r2SCAN predicts that orthorhombic TiZnSn [Amm2] has a Sn 5p PDOS per atom integrated over occupied states of 3.3 and an occupied Sn 5p band center relative to the Fermi level of -3.69 eV.